{"compound": "Ti2Se(010) (Pnnm)/ZrSiO4(100) (I41/amd) stack", "method": "r2SCAN+rVV10 with HSE06 band edges", "remark": "this method failed a lab check: a barrier's change between two metals on one substrate", "n-type SBH [eV]": 0.79, "p-type SBH [eV]": 5.70}